Calculated properties

- wolframite-type iron(II) tungstate: B3LYP ΔHf -2.16 eV atom⁻¹ [experimental value: formation enthalpy = -1155 kJ/mol, or -1.9951 eV/atom (298 K)]
- AgNbO3 [Pbcm]: DFT-PBE ΔHf -1.84 eV atom⁻¹